First-principles data

Σ5(210) grain boundary in Cu with its roomy atom taken out and its tight atom taken out, in a 2-fold cell by PET-MAD (a learned potential) -> segregation energy per defect -1.19 eV, excess volume 0.337 Å
a Σ3 twist (110) grain boundary in Mo with S in hole 1 and C in hole 2 by PET-MAD (a learned potential) -> segregation energy per defect -0.901 eV, boundary energy -0.715 J/m², excess volume 0.710 Å